Simulation summary

| Crystal | Symmetry | System | Functional | Remark | Result |
|---|---|---|---|---|---|
| 2H-molybdenum disulfide | - | C_S, 2H polytype, at the measured lattice, charge 0, C3v symmetry, local vibrational mode: the highest of 2, 2-fold degenerate | RPBE | - | vibrational frequency in the harmonic approximation 613 cm⁻¹ |
| removal of CO from gaseous HfF4(CO) to leave HfF4 | - | - | B2GP-PLYP-D3(BJ)//ωB97X-D3(BJ) | not checked against measurements | dissociation energy at 0 K 0.34 eV |
| NbP | I41md | free-standing 1.09 nm thick (112) film, 10 atomic layers, unlike faces with the top one Nb-terminated | PBEsol on rescaled r2SCAN geometries | not checked against measurements | per-atom excess energy E_exc vs. bulk (0 K) 0.427 eV/atom; excess energy per unit nominal surface area at 0 K 2.37 J/m2 |
| silanol-terminated SiO2 (α-cristobalite, (101) face) with 4.9 single ≡Si–OH sites per nm² | - | Y atom (bonded to 15 C, and to O of the surface) of intact adsorbed YCp3, coverage 0.61 per nm² | r2SCAN on r2SCAN+rVV10 geometries | - | Y Bader charge (ground state) 1.98 e; final-state Bader charge of Y, including the core-hole charge 2.04 e; gain in QTAIM electron population of the adsorbate due to the core hole (exaggerates the charge transfer) 0.09 |
| (0001) face of beta-Si3N4 carrying 6.0 NH2 and 6.0 NH groups per square nanometer | - | etch step (*N)2(*NH)TiF + HF(g) → (*N)2TiF2···*NH2 (HF adding across the Ti-N back bond (to *NH); Ti in place of the reacting Si atom), 1.50 nm² cell | r2SCAN+rVV10 | charges from the smooth valence density | transition-state Bader charge summed over all atoms of the incoming gas -0.06 e; total Bader charge of the gas-derived atoms in the adsorbed product state -0.22 e |
| gas-phase EI fragmentation PH2F + e⁻ → [PHF]⁺ + H + 2e⁻ | - | - | ωB97M-V//ωB97X-D3(BJ) | not checked against measurements | thermodynamic threshold (T = 0 K) 12.56 eV |
| Rh_Sc in Al3Sc(111) (Al/Sc-terminated, site depth 0.2 Å) | - | - | rev-vdW-DF2 | this method missed its lab check on pure metals | substitution energy E_sub (Rh on the Sc site, elemental solid reference states) 0.19 eV; segregation energy ΔE_seg referenced to a like site 4.9 Å beneath the surface (negative values favour this site) -0.84 eV |
| gas-phase dissociative electron attachment e⁻ + LaCp2 → LaCp⁻ + Cp | - | - | PBE0-D3(BJ)//ωB97X-D3(BJ) | not checked against measurements | thermodynamic threshold (T = 0 K) 3.57 eV |
| the gas-phase dissociation BiOF → BiO + F | - | - | r2SCAN-D4//ωB97X-D3(BJ) | not checked against measurements | dissociation energy at 0 K 3.98 eV |
| Si–Si bond rupture in aqueous medium with OH⁻ as the etching species (silicon represented by the cluster Si(SiH3)(OH)F–SiH3) | - | 3 further explicit waters, etchant at 1 mol/L, associative path | ωB97M-V/SMD//B3LYP-D4 | this method missed its lab check | electronic energy of the reactant complex relative to the isolated reactants -88.6 kJ mol⁻¹; relative electronic energy of TS1 (Si–O formation and 2 H transfers, separated reactants taken as zero) -45.9 kJ mol⁻¹; first-intermediate (adduct) electronic energy relative to the free reactants -99.7 kJ mol⁻¹; ΔEel(TS2, Si–Si cleavage) vs. separated reactants -82.6 kJ mol⁻¹; INT2 electronic energy relative to infinitely separated reactants (bond broken, new substituent on the central atom) -94.1 kJ mol⁻¹; E_elec(TS3, H transfer) − ΣE_elec(isolated reactants) -84.2 kJ mol⁻¹ |
| intermediate in the aqueous cleavage of the Ga-As bond of Ga(OH)2(H2O)-AsH2 (a cluster model of GaAs) by water | - | no further explicit waters, etchant at 1 mol/L, hydrolysis; at this point: with the bond whole and no new group other than water on the metal | B3LYP-D4/C-PCM | - | Ga–As distance to the leaving group 2.512 Å |
| reactant complex (RC) for AlCl3 + (CH3)3CNH2 → Al((CH3)3CNH)Cl2 + HCl (protolysis, gas phase) | - | singlet | ωB97M-V//ωB97X-D3(BJ) | not checked against measurements | H(298 K) − ΣH(free reactants, 298 K) -173.5 kJ mol⁻¹ |